r2SCAN with semicore states run on amorphous mixed oxide of indium, gallium and zinc in the atomic proportions 2:1:3, O atom (bonded to 1 Ga and 3 Zn at 1.96 to 2.03 Å), sample 3, generated by quenching, no defect introduced (remark: such values missed their lab check; a learned potential made the glass) finished: ¹⁷O quadrupolar coupling constant C_Q = 1.39 MHz
ωB97M-V/SMD//B3LYP-D4 run on aqueous cleavage of the Si-O bond of SiF-O at a corner of the prism Si6O9, on the edge between its two triangles, whose other corners bear H (a cluster model of SiO2) by HF with H3O⁺, associative reaction path, 1 M etchant as a preformed complex, 3 added explicit waters (remark: this method missed its lab check) finished: Gibbs free energy barrier at 25 °C (largest rise from the reactants or any preceding minimum) = 63.3 kJ/mol, log10 of the reaction rate per bond in 1/s from the Eyring equation at 25 °C with the preassociated etchant complex at 1 M = 1.7